DFT results

Crystal; Symmetry; Method; Magnitude of CQ(Ta) [MHz]; Frequency of the uppermost Ta NQR line [MHz]
orthorhombic TaGaO4; Pnc2, no. 30; r2SCAN; 2113; 445